Simulation summary

RbAuC2(110) surface (P4/mmm), film thickness 6.3 Å by r2SCAN -> surface energy 0.16 J/m²
AlBN2(100) surface (P-4m2), film thickness 7.0 Å by PET-OMat-S (machine-learned potential) -> surface energy 1.90 J/m²
AgCuIn2S4(100) surface (I-42m), film thickness 5.6 Å by PET-OMat-S (machine-learned potential) -> surface energy 0.45 J/m²
Mg3RhAl3Si2(10-10) surface (P-62m), film thickness 5.8 Å by r²SCAN+SOC (remark: doubtful: it includes the strain energy of another functional's geometry) -> surface energy 1.11 J/m²
Pb2SeTe (P4/nmm), (100) surface, 8.9 Å film by PET-OMat-S (machine-learned potential) -> surface energy 0.19 J/m²
Ta2Nb2CN3 (P-3m1), (11-20) surface, 6.1 Å film by HSE12 (remark: doubtful: it includes the strain energy of another functional's geometry) -> surface energy 2.58 J/m²
Y3Ru2Zn(110) surface (P4/mmm), film thickness 7.2 Å by r2SCAN -> surface energy 1.49 J/m²
Sc5GeS4(001) surface (I4/m), film thickness 10.4 Å by WC (remark: doubtful: it includes the strain energy of another functional's geometry) -> surface energy 0.72 J/m²